amorphous indium gallium zinc oxide with an atomic ratio of In:Ga:Zn = 1:3:2, In atom (bonded to 5 O and 1 H; to 5 O without the defect; 1.98 Å from the defect) at an O vacancy holding one H (charge -1; as H on metal; the missing O was bonded to 2 In, 1 Ga and 1 Zn; nearest metals In at 2.0 Å, In at 2.2 Å, Ga at 2.2 Å, Zn at 2.3 Å and Ga at 3.5 Å) | LAK on r2SCAN geometries (remark: such values missed their lab check, which had only other elements; a learned potential made the glass; metals trap two of the electrons, and in HSE06 such forms are almost never as stable as charge +1) | quadrupole coupling constant C_Q of ¹¹⁵In 114 MHz
Si-H bond cleavage in Si(SiH<sub>3</sub>)(SnH<sub>3</sub>)(OH)-H (SiGeSn cluster model) by aqueous OH⁻, 3 extra explicit H2O, [etchant] = 1 M, associative pathway | ωB97M-V/SMD//B3LYP-D4 (remark: this method missed its lab check) | reactant-complex free energy at 25 °C, referenced to the free reactants -17.6 kJ mol⁻¹ | free energy of the Si–O bond-forming transition state TS1 relative to the isolated reactants at 25 °C 33.1 kJ mol⁻¹ | G(first intermediate, adduct) − G(separated reactants) at 25 °C 10.4 kJ mol⁻¹ | Gibbs free energy change ΔG on going from the separated reactants to the second TS (Si–H scission) at 25 °C 37.7 kJ mol⁻¹ | ΔG(separated reactants → Int2) at 25 °C, with the bond cleaved and a new substituent on the central atom 21.3 kJ mol⁻¹ | ΔG of the product complex vs. separated reactants (25 °C) -84.1 kJ mol⁻¹
Al(CH3)Br adsorbed on Al-terminated Al3Ta(110) | rev-vdW-DF2 (remark: this method missed its lab check) | E<sub>f</sub> (vs. Al(s), HBr(g), CH<sub>4</sub>(g), H<sub>2</sub>(g)) -1.50 eV
a-SiBCN containing 8 at.% H (Si<sub>28</sub>B<sub>24</sub>N<sub>54</sub>C<sub>8</sub>H<sub>10</sub> cell), reaction B-C + H2O → B-OH + H-C of one molecule with one B-C bond, for cleavage of one typical 1.61 Å bond between the attacked B center with 2 N and 1 C ligands and a leaving C shared by 1 B and 3 Si at 102, 110 and 132 degrees to that bond | r2SCAN+rVV10 (remark: the glass is a bond-switching model; this glass's gap and easiest reactions may be those of defects) | ZPE correction to the energy of the unreacted molecule next to the bond (relative to the free gas and bare glass) 0.08 eV | ZPE correction to the reaction energy (from the gas-phase molecule and pristine glass) 0.15 eV
the gas-phase dissociative ionization e⁻ + CH2Br2 → CH2Br + Br⁺ + 2 e⁻ | CCSD(T)//ωB97X-D3(BJ) | E<sub>th</sub> (thermochemical, 0 K) 14.39 eV
wurtzite AlN:Si with 12.5% cation-site substitution and 4.17% of cation sites vacant for charge compensation, stress-free, Al<sub>40</sub>Si<sub>6</sub>N<sub>48</sub> SQS supercell, one configuration | HSE | stiffened longitudinal acoustic velocity along c 10.90 km/s
bare monoclinic HfO2(-111), ordered monolayer of the sulfonic acid C10H5F17O3S (R-SO3H → RSO3* + H*, R = 1H,1H,2H,2H-perfluorodecyl, H* on a surface anion) | r2SCAN+rVV10 on rev-vdW-DF2 geometries (remark: this kind of calculation missed its lab check) | packing density with the lower energy per molecule (2.29 vs. 3.44) 2.29 molecules/nm²
Ga1 In1 O4 Zn1 in R3m, vanadium substituting for gallium, ordered host, defect charge +2, defect density 1E20/cm³, carrier scattering of phonons omitted, direction-averaged | PBEsol (partly with r2SCAN force constants) + T-matrix and Boltzmann transport (remark: the same calculation in r2SCAN missed its lab check on dopants that give free carriers; the defect's scattering is probably a little low; the real, disordered material conducts heat much less well; probably a little high, from the phonon mesh) | reduction in lattice thermal conductivity at 300 K 8.8 % | thermal resistivity increment ΔW (300 K) 4.1 m K/kW
alpha-phase Al<sub>2</sub>O<sub>3</sub> with a clean exposed (0001) plane, ordered monolayer of the carboxylic acid C7H6O2 (R-COOH → RCOO* + H*, R = phenyl, H* on a surface anion), 3.41 molecules/nm², 2 per cell | optB88-vdW on rev-vdW-DF2 geometries (remark: not checked against measurements) | SAM formation energy per molecule vs the unfunctionalized surface and gas-phase precursor (negative if exothermic) -2.91 eV
Al<sub>2</sub>O<sub>3</sub>/SiO<sub>2</sub> bilayer on (001) silicon, O atom (bonded to 2 Si at 1.60 to 1.67 Å with an angle of 139°; 3.3 Å from the defect's centre; 0.8 Å into the amorphous SiO2 from the Si/SiO2 interface at the channel's lower face) at a Si dangling bond (backed by three Si) (charge -1; 0.3 Å into the Si from the Si/SiO2 interface at the channel's lower face) in a stack | HSE06 ΔSCF (remark: atoms' shifts narrowly missed their lab check; one small model of the interface) | O 1s core-level shift (CLS) referenced to the mean binding energy within the a-SiO<sub>2</sub> on the channel's upper side in the absence of the defect -1.60 eV
CH<sub>3</sub>OH adsorbed on Si-terminated MnP-type RhSi(011) (axes b < a < c) | rev-vdW-DF2 (remark: this method missed its lab check on binding energies) | harmonic Gibbs free energy of adsorption at 10 Pa and 200 °C 0.30 eV | harmonic Gibbs free energy of adsorption at 10 Pa and 300 °C 0.54 eV | harmonic Gibbs free energy of adsorption at 10 Pa and 400 °C 0.77 eV
decomposition of adsorbed RhCl(PF<sub>3</sub>) to adsorbed RhCl and adsorbed PF<sub>3</sub> on Rh(111) with 6.0 preadsorbed N atoms per nm², in-plane cell area 1.01 nm² | r2SCAN+rVV10//rev-vdW-DF2 (remark: this method puts whole depositions too far uphill; the layer rearranges into a lower form than its reference; the layer has a lower arrangement that the search missed; the slab's lower magnetic state isn't used) | ΔE<sub>rxn</sub> (species adsorbed separately) -0.19 eV
wz-GaN:Zn,Si with 8.33% Zn and 8.33% Si as percentages of all cation sites, (0001) epitaxial film, -2% biaxial strain, alloy modeled by one Ga<sub>40</sub>Zn<sub>4</sub>Si<sub>4</sub>N<sub>48</sub> SQS | r²SCAN (remark: not checked against measurements) | lattice parameter a 3.106 Å | cell length c 5.219 Å
substitutional S on Ti sites at the (011) twin boundary in C54 TiSi<sub>2</sub>, solute coverage 0.88 nm⁻², axes a < b < c | r²SCAN (remark: not checked against measurements) | most-stable-site segregation energy, bulk TiSi<sub>2</sub> same-site reference, negative when bound -0.67 eV
neutral loss of NH<sub>3</sub> on electron ionization of gaseous SiF<sub>2</sub>(NH<sub>3</sub>) (products: SiF<sub>2</sub>⁺ + NH<sub>3</sub> + 2 e⁻) | r2SCAN-D4//ωB97X-D3(BJ) (remark: not checked against measurements) | E<sub>th</sub> (thermochemical, 0 K) 11.18 eV
gas-phase dissociative electron attachment e⁻ + Ge(OMe)3 → Ge(OMe)2⁻ + OCH3 | r2SCAN-D4//ωB97X-D3(BJ) (remark: not checked against measurements) | E<sub>th</sub> (thermochemical, 0 K) 1.16 eV
CH<sub>3</sub>N(CH<sub>2</sub>)CH<sub>2</sub>(ads) on Cu(111) | rev-vdW-DF2 | q<sub>Bader</sub>(ads) -0.04 e | adsorbate-induced work function change, one adsorbate per 0.9 nm² -1.07 eV | ω<sub>max</sub> of the adsorbate (harmonic) 3093 cm^-1
an N vacancy near the interface of Si3N4 on Si(001), 2.1 Å into the amorphous Si3N4 from interface 1, total charge +2, reaction: H in the N vacancy → the vacancy + H on a nearby anion | r2SCAN + harmonic transition-state theory (remark: one path at one site in one model; only H's modes are counted; no tunnelling; not checked against measurements) | k<sub>f</sub>,H/k<sub>f</sub>,D at 125 °C 2.3 | k<sub>f</sub>,H/k<sub>f</sub>,D at 400 °C 1.8
tetragonal (P42/nmc) Hf0.5Zr0.5O2 with Al on 6.25% of the cation sites and compensating vacancies on 1.56% of the O sites, clamped to the polar phase's (111) plane at -2% biaxial strain, in its own lowest orientation, one quasi-random Hf15Zr15Al2O63 cell | r2SCAN+rVV10 (remark: the tetragonal cell is distorted, and is tetragonal only on average) | mass per unit volume 7.944 g cm⁻³ | effective frequency of the polar phonons 254 cm^-1
gaseous MoS⁻, sextet, anion of: molybdenum monosulfide | ωB97X-D3(BJ) | Mo–S distance 2.197 Å
subsurface F interstitial in Al<sub>3</sub>Sc(111) (Al/Sc termination), least strongly bound atom of the F adlayer (4.6 nm⁻², 4 per cell), lowest-energy site at a depth of up to 2.15 Å, other adatoms remaining on the surface | rev-vdW-DF2 (remark: metastable, as a structure with another adatom moved lies lower) | lowest of the three vibrational frequencies of F (host atoms fixed) 174 cm^-1 | vibrational wavenumber of F in the frozen host (intermediate mode of three) 268 cm^-1 | highest of the three F normal-mode frequencies in a rigid host 351 cm^-1
peroxide defect formed by hole self-trapping (charge state +2) in amorphous In-Ga-Zn-O (In:Ga:Zn = 2:3:1), averaged over sites at the VBM, E<sub>F</sub> = E<sub>C</sub>, relative to the pristine film | HSE (remark: a learned potential made the glass; not checked against measurements, and a related check on crystals missed) | formation energy in charge state +2 3.70 eV
the aqueous cleavage of the Zr-N bond of ZrF3-NHZr(OH)3 (a cluster model of the oxidised surface of a nitride of Zr) by water, 3 further explicit waters, in pure water, hydrolysis | ωB97M-V/SMD//B3LYP-D4 (remark: this method missed its lab check; includes the metal's uptake of water; the metal may hold too few waters; forms with a further bridge, which can be much lower, were left out) | electronic complexation energy (reactant complex minus separated reactants) -244.6 kJ mol⁻¹ | ZPE-uncorrected electronic energy of the Zr–N scission saddle point relative to the separated-reactant limit -163.4 kJ mol⁻¹ | electronic energy of the post-reactive complex measured from the reactants at infinite separation -278.9 kJ mol⁻¹
amorphous indium zinc oxide with an atomic In:Zn ratio of 2:1, In atom (bonded to 5 O at 2.10 to 2.28 Å), defect-free quenched configuration #2 | HSE06 on r2SCAN geometries (remark: such values missed their lab check, which had only other elements; a learned potential made the glass) | quadrupole coupling constant C_Q of ¹¹⁵In 321 MHz